DFT results

Calculations on YCuS2 (yttrium copper sulfide) [P3m1] with rSCAN yield a computed energy band gap of 1.68 eV.
Calculations on ordered AlSb0.25P0.75 [Amm2] with PET-OMat-S+D3(BJ) (machine-learned potential) yield a V/N of 22.2 Å³/atom.
With HSE06+BSE, we obtain for ilmenite-type LiNbO3 [R-3] ((0001) in-plane biaxial strain of +0.5%) a binding energy of the first direct exciton of 1.002 eV, an energy of the lowest optically active exciton of 4.508 eV and an index of refraction n at a wavelength of 589 nm accounting for electron-hole attraction of 2.216. Measurements on unstrained LiNbO3 (R3c) find a refractive index of 2.2 (at 1550 nm).
With DFT-r2SCAN, we obtain for InAl2NP2 [Imm2] (at 8 GPa) a minimum optical phonon frequency ω_min at the Γ point (imaginary modes negative) of 131.1 1/cm, a mean phonon thermal conductivity κ_ph at a temperature of 300 K of 36.22 W/(m·K) and an average κ_L at room temperature (isotopically pure) of 36.33 W/(m·K).
Calculations on KTlTeSe4 [Cm] with DFT-HSE06 yield a computed lowest direct bandgap of 1.550 eV.
With HSE06+D3(BJ), we obtain for Re2MoS5Te [Cm] an E_form of -0.57 eV/atom.
With DFT-PBEsol, we obtain for Ag3HfF7 (silver hafnium fluoride) [Cm] a V/N of 14.5 Å³/atom.
Calculations on Ba2FeTaO6 [Fm-3m] with DFT (LDA) (remark: not the ground state) yield a net magnetic moment μ of 0.49 μ_B/atom.